- L10 PtFe [P4/mmm], (110) surface, 7.6 Å film: AM05 electron work function 4.77 eV
- (1 0 0)-oriented tetragonal Pd₂LaGe₂ surface [I4/mmm], 6.5 Å thick layer: DFT-PBEsol electron work function 3.97 eV